DFT results

[PBEsol+DMFT] Al2RhPt3Y2 (P3m1, trigonal): largest persistent d-electron local moment in the paramagnet = 0.034 Bohr magnetons, highest instantaneous on-site magnetic moment of the d electrons = 1.128 Bohr magnetons, quasiparticle mass renormalization = 1.013
[PBEsol+DMFT] NiTa2O6 (C2/m): largest persistent d-electron local moment in the paramagnet = 1.886 Bohr magnetons, highest instantaneous on-site magnetic moment of the d electrons = 1.921 Bohr magnetons
[PBEsol+DMFT] wolframite-type NiMoO4 (P2/c), -2% biaxial strain in the (010) plane (remark: not the ground state): largest persistent d-electron local moment in the paramagnet = 1.828 Bohr magnetons, highest instantaneous on-site magnetic moment of the d electrons = 1.881 Bohr magnetons
[PBEsol+DMFT] InRu2Y3 (P4/mmm, tetragonal), -2% (110) biaxial strain: largest persistent d-electron local moment in the paramagnet = 0.061 Bohr magnetons, highest instantaneous on-site magnetic moment of the d electrons = 1.454 Bohr magnetons, quasiparticle mass renormalization = 1.072
[PBEsol+DMFT] AlWTaTi (F-43m, cubic): largest persistent d-electron local moment in the paramagnet = 0.056 Bohr magnetons, highest instantaneous on-site magnetic moment of the d electrons = 1.592 Bohr magnetons, quasiparticle mass renormalization = 1.041
[PBEsol+DMFT] CuBa2Se3 (Immm, orthorhombic): largest persistent d-electron local moment in the paramagnet = 0.012 Bohr magnetons, highest instantaneous on-site magnetic moment of the d electrons = 0.324 Bohr magnetons, quasiparticle mass renormalization = 1.001
[PBEsol+DMFT] SnPd4Y2Si3 (Amm2, orthorhombic), in the Y2Mn4SnSi3 lattice: largest persistent d-electron local moment in the paramagnet = 0.026 Bohr magnetons, highest instantaneous on-site magnetic moment of the d electrons = 0.739 Bohr magnetons, quasiparticle mass renormalization = 1.015
[PBEsol+DMFT] Sn4Ni (I4/mmm, tetragonal), +1.2% (001) biaxial strain: largest persistent d-electron local moment in the paramagnet = 0.040 Bohr magnetons, highest instantaneous on-site magnetic moment of the d electrons = 0.950 Bohr magnetons, quasiparticle mass renormalization = 1.081
[PBEsol+DMFT] Ru2O3 (R-3c, rhombohedral): largest persistent d-electron local moment in the paramagnet = 0.207 Bohr magnetons, highest instantaneous on-site magnetic moment of the d electrons = 1.333 Bohr magnetons, quasiparticle mass renormalization = 1.317
[PBEsol+DMFT] beta-V2N: largest persistent d-electron local moment in the paramagnet = 0.149 Bohr magnetons, highest instantaneous on-site magnetic moment of the d electrons = 1.807 Bohr magnetons, quasiparticle mass renormalization = 1.298
[PBEsol+DMFT] Al2NiPtIr2 (P4mm, tetragonal): largest persistent d-electron local moment in the paramagnet = 0.133 Bohr magnetons, highest instantaneous on-site magnetic moment of the d electrons = 0.971 Bohr magnetons, quasiparticle mass renormalization = 1.144
[PBEsol+DMFT] Fe5Ir (C2/m): largest persistent d-electron local moment in the paramagnet = 1.989 Bohr magnetons, highest instantaneous on-site magnetic moment of the d electrons = 2.456 Bohr magnetons